formula  space group  case  theory  remark  result
ScHfGe2Sb2  Imma, #74  -  PET-OMAD-S (machine-learned potential)  -  B0 92 GPa
TiRb2F5  Immm, #71  (010) surface, film thickness 15.8 Å  DFT-HSE06  doubtful  EA 2.69 eV